| compound | space group | system | method | remark | result |
|---|---|---|---|---|---|
| Ag3GeS4 | I-42m | - | DFT (r2SCAN) | - | N(E) within ~0.4 eV of EF 0.532 states/eV per atom |
| La3Pd2Sn4 | C2/m | - | DFT-PBEsol | - | N(E) within ~0.4 eV of EF 0.603 states/eV per atom |
| MnFe6Ga | P-6m2 | Au-on-Fe substitution (Au_Fe) (site 2 of 2), 1 in 18 | DFT-PBEsol | doubtful | N(E) within ~0.4 eV of EF 1.008 states/eV per atom; spin polarisation near the Fermi level -3.75 %; net magnetic moment of the simulation cell (spin only) 19.84 Bohr magnetons; largest atomic spin magnetic moment 2.737 Bohr magnetons |
| La2Rh4AlGe3 | P-4m2 | neutral Rh vacancy (V_Rh) (site 1 of 3), 30-atom cell | N12 | - | N(E) within ~0.4 eV of EF 0.664 states/eV per atom |